Hf₃Zr₂N₅ (C2/m, monoclinic), +4.5% biaxial strain parallel to (001), zero out-of-plane strain by SevenNet-l3i5 (machine-learned potential) → strain energy 81.53 meV per atom, avg. in-plane stress (+ = tension) 21.57 GPa
BaSnS2 (P21/c), +3% biaxial strain in the (010) plane by PET-OMat-S (machine-learned potential) → strain energy 11.42 meV per atom, avg. in-plane stress (+ = tension) 1.791 GPa
Cs2PtI6 (Fm-3m), +1.6% biaxial strain in the (111) plane by SevenNet-0 (machine-learned potential) → strain energy 0.799 meV per atom, avg. in-plane stress (+ = tension) 0.184 GPa
orthorhombic tantalum(V) nitride, -3.6% (001) biaxial strain by CHGNet 0.3.0+D3(BJ) (machine-learned potential) → strain energy 38.47 meV per atom, avg. in-plane stress (+ = tension) -13.25 GPa